[ωB97M-V//ωB97X-D3(BJ)] the gas-phase dissociative ionization e⁻ + MoO2(OH) → MoO(OH)⁺ + O + 2 e⁻ (remark: not checked against measurements; unsure, as CCSD(T) disagrees): thermochemical threshold energy at 0 K = 14.01 eV
[PBE0-D3(BJ)//ωB97X-D3(BJ)] gas-phase dissociative electron attachment e⁻ + BMe2(OH) → BMe2 + OH⁻ (remark: not checked against measurements): thermochemical threshold energy at 0 K = 4.62 eV
[ωB97M-V//ωB97X-D3(BJ)] gas-phase dissociative electron attachment e⁻ + GaMe2(NSi2H6) → GaMe2 + NSi2H6⁻ (remark: not checked against measurements): thermochemical threshold energy at 0 K = 1.31 eV
[B2GP-PLYP-D3(BJ)//ωB97X-D3(BJ)] formation of the In(OH)⁺/OH⁻ ion pair in electron collisions with free In(OH)2 molecules (remark: not checked against measurements): thermochemical threshold energy at 0 K = 9.08 eV
[ωB97M-V//ωB97X-D3(BJ)] the gas-phase dissociative electron attachment e⁻ + TaEt → Ta + C2H5⁻ (remark: not checked against measurements; an atom's spin-orbit lowering may be too small): thermochemical threshold energy at 0 K = 2.50 eV
[ωB97M-V//ωB97X-D3(BJ)] gas-phase dissociative electron attachment e⁻ + NiH(dmap) → NiH⁻ + dmap, dmap: 1-dimethylamino-2-propoxo (remark: not checked against measurements; a ground state's spin is unsure): thermochemical threshold energy at 0 K = 3.27 eV
[PBE0-D3(BJ)//ωB97X-D3(BJ)] gas-phase dissociative ionization e⁻ + LaMe3 → LaMe2 + CH3⁺ + 2 e⁻ (remark: not checked against measurements): thermochemical threshold energy at 0 K = 12.63 eV
[r2SCAN-D4//ωB97X-D3(BJ)] gas-phase dissociative electron attachment e⁻ + iPrCpH → C8H11⁻ (SMILES C[C](C)C1=CC=CC1) + H, parent molecule: 1-isopropylcyclopentadiene (remark: not checked against measurements): thermochemical threshold energy at 0 K = 2.58 eV